According to r2SCAN+rVV10, Sc-doped polar orthorhombic Hf<sub>0.5</sub>Zr<sub>0.5</sub>O<sub>2</sub> (Pca2₁) with Sc on 12.5% of cation sites and charge-compensating vacancies on 3.12% of O sites ((111) epitaxial film, +2% biaxial strain, alloy modeled by one Hf<sub>14</sub>Zr<sub>14</sub>Sc<sub>4</sub>O<sub>62</sub> SQS, polarization reversal of 32 formula units along the lowest path found without constraints) (remark: not checked against measurements; the polar phase is strongly distorted) has a switching barrier of 7.8 meV per formula unit.
According to r²SCAN, an O atom (bonded to 2 In and 2 Zn; 3.68 Å from the defect) at interstitial H (charge +1; as a hydroxyl; nearest metals In at 2.6 Å, Ga at 2.6 Å, In at 2.7 Å, In at 3.1 Å and In at 3.2 Å) in amorphous In-Ga-Zn oxide (In:Ga:Zn = 2:1:3) (remark: such values missed their lab check; a learned potential made the glass; includes a lasting rearrangement of the glass) has a quadrupole coupling C_Q of ¹⁷O of 1.77 MHz and a field-gradient asymmetry η of 0.80.
According to r2SCAN+rVV10 with HSE06 band edges, copper at the aluminum position (Cu<sub>Al</sub>) in ordered Ga<sub>0.5</sub>Al<sub>0.5</sub>Sb [No. 115] (ordered alloy, elemental reference states for all atomic chemical potentials) (remark: not checked against measurements) has a formation energy with Fermi level in mid gap of 1.53 eV and a most stable charge with Fermi level in mid gap of -2 e.
According to r2SCAN+rVV10, a free-standing (110) film of 10 cation layers cut from zinc blende (F-43m) GaN (4.5 × 4.5 × 4.5 Å cell setting, 2×2 lateral supercell, uptake of 6 H<sub>2</sub>O per 57 Å² of each surface) (remark: not checked against measurements; some molecules are loosely bound and turn easily; sensitive to the arrangement of H; the k-mesh can miss a band edge) has an electron affinity (from the bulk band edge, mean of both faces) of 3.09 eV.
At the HSE06 at r2SCAN's lattice level, sodium at the zinc position neighboring silicon at the zinc position (Na<sub>Zn</sub>–Si<sub>Zn</sub>) in wurtzite ZnO (charge +1, C1 symmetry, local vibrational mode: the highest of 4, mainly a stretch of O-Si) (remark: its lab check passed, but had no case like this) shows a harmonic wavenumber of 914 cm-1.
At the r2SCAN with half a core hole level, an O atom (neighbours Zn at 1.89 Å (which has 4 O), Zn at 1.92 Å (4 O), Zn at 2.00 Å (4 O), Zn at 2.13 Å (3 O); 3.31 Å from the defect) at an O vacancy (charge 0; the missing O was bonded to 1 Ga and 2 Zn; nearest metals Zn at 1.6 Å, Zn at 1.6 Å, Ga at 1.6 Å, Zn at 3.3 Å and Zn at 3.4 Å) in amorphous oxide of Ga and Zn in the atomic ratio 1:2 (broadening width 1 eV, energies corrected to reproduce the experimental peak in ZnO) (remark: such values missed their lab check; a learned potential made the glass) shows an onset of the O K-edge absorption (where the cross-section reaches 0.25 Mb) of 531.70 eV, a centroid of the O K-edge absorption (over 528 to 548 eV) of 538.96 eV, a peak energy of the O K-edge absorption (1st of 3 peaks) of 535.6 eV, a peak energy of the O K-edge absorption (2nd of 3 peaks) of 540.2 eV and a peak energy of the O K-edge absorption (3rd of 3 peaks) of 545.9 eV.
At the rev-vdW-DF2 level, atomic I adsorbed on Si-terminated CoSi2(111) precovered with 1.3 iPr-amd per nm² (1.49 nm² cell, iPr-amd: N,N'-diisopropylacetamidinate) shows a net Bader charge on the adsorbate of -0.34 e, a work function change on adsorption of 0.07 eV and a highest harmonic wavenumber of the adsorbate of 101 cm-1.
At the HSE06 on r2SCAN geometries level, a Zn atom (bonded to 4 O; 3.44 Å from the defect) at an O vacancy holding two H (charge +2; as one H on metal and a hydroxyl; the missing O was bonded to 2 Ga and 1 Zn; nearest metals Ga at 1.5 Å, Zn at 2.4 Å, Ga at 2.5 Å, Zn at 3.1 Å and Zn at 3.3 Å) in amorphous oxide of Ga and Zn in the atomic ratio 1:1 (remark: such values missed their lab check; a learned potential made the glass; the sign means little, as η is near 1) shows a quadrupole coupling C_Q of ⁶⁷Zn of 26.1 MHz.